Simulation summary

amorphous InGaZnO4 of low density (5.24 g/cm³), In atom (bonded to 5 O; 3.52 Å from the defect) at an O vacancy (charge +2; the missing O was bonded to 1 In, 1 Ga and 1 Zn; nearest metals In at 2.2 Å, Zn at 2.7 Å, Ga at 2.8 Å, Zn at 3.0 Å and Zn at 3.2 Å); r²SCAN (remark: not checked against measurements; a learned potential made the glass; without the cell's charged background, about 0.2 eV higher per unit of positive charge; with the core hole its sign may differ); initial-state In 1s core-level shift (CLS) from the mean In binding energy in the defect-free film: -0.03 eV; In 1s binding energy shift in the initial-state approximation, relative to the same atom without the defect: 0.01 eV